Formula & Space group & System & Theory & Near-Fermi-level density of states (DOS, window half-width ≈ 0.4 eV) [states/eV per atom] \\
\hline
MoReSn2S8 & P3m1 & -1.5% biaxial strain in the (0001) plane & LDA & 0.284 \\